DFT results

r2SCAN+rVV10 predicts that a surface Zr atom (bonded to 6 O, and to N of the adsorbate; 1.5 Å below the adsorbate-free surface's top heavy atom) beside intact adsorbed SiH(NMe2)3 on hydroxylated monoclinic ZrO2(-111), with 4.5 bridging OH per nm² (coverage 0.75 per nm²) (remark: a bond of the surface opens) has a Zr-O bond length (min) of 2.04 Å, a longest Zr-O bond distance of 2.35 Å and a distance from surface Zr to the bonded N atom of the adsorbate of 2.60 Å.